the study of doping limits (r2SCAN+rVV10, against HSE06's band edges) run on Ga10Se13 in R3 finished: EF − EV at the p-type doping limit = 0.75 eV
the study of doping limits (r2SCAN, against HSE06's band edges) run on LuTe2 in C2/m finished: EF − EV at the p-type doping limit = -0.37 eV
the study of doping limits (r2SCAN, against HSE06's band edges) run on Cu4Ca3SrN4 in P-4m2 finished: EF − EV at the p-type doping limit = -0.66 eV, n-type Fermi-level pinning position below the conduction band edge = -0.96 eV
the study of doping limits (r2SCAN, against HSE06's band edges) run on Hf2CN4 in P-3m1 finished: EF − EV at the p-type doping limit = 0.70 eV, n-type Fermi-level pinning position below the conduction band edge = 0.56 eV
the study of doping limits (r2SCAN, against HSE06's band edges) run on Ga3Sc6Au2AgO15 in Cmc21 finished: EF − EV at the p-type doping limit = 0.29 eV
the study of doping limits (r2SCAN+rVV10, against HSE06's band edges) run on BaCaTe2 in R-3m finished: EF − EV at the p-type doping limit = -0.51 eV, n-type Fermi-level pinning position below the conduction band edge = -1.27 eV
the study of doping limits (r2SCAN, against HSE06's band edges) run on Cu2LiPS4 in I-42m finished: EF − EV at the p-type doping limit = -0.76 eV, n-type Fermi-level pinning position below the conduction band edge = 1.37 eV
the study of doping limits (r2SCAN, against HSE06's band edges) run on Cu6Mg6Sr6Ba3As4P8 in C2/m finished: EF − EV at the p-type doping limit = -0.80 eV, n-type Fermi-level pinning position below the conduction band edge = 0.46 eV
the study of doping limits (r2SCAN, against HSE06's band edges) run on In4S3 in Pnnm finished: EF − EV at the p-type doping limit = 0.62 eV, n-type Fermi-level pinning position below the conduction band edge = 0.02 eV
the study of doping limits (r2SCAN+rVV10, against HSE06's band edges) run on Al2MgNaSbTe3 in Cm finished: EF − EV at the p-type doping limit = 0.77 eV, n-type Fermi-level pinning position below the conduction band edge = 0.59 eV, doping limit (lesser of n-type and p-type) = 0.59 eV
the study of doping limits (r2SCAN+rVV10, against HSE06's band edges) run on rhombohedral Sn2K2O3 in R-3m finished: EF − EV at the p-type doping limit = -0.74 eV, n-type Fermi-level pinning position below the conduction band edge = -0.02 eV
the study of doping limits (r2SCAN+rVV10, against HSE06's band edges) run on BeSb2 in C2/c finished: EF − EV at the p-type doping limit = -0.65 eV, n-type Fermi-level pinning position below the conduction band edge = -0.40 eV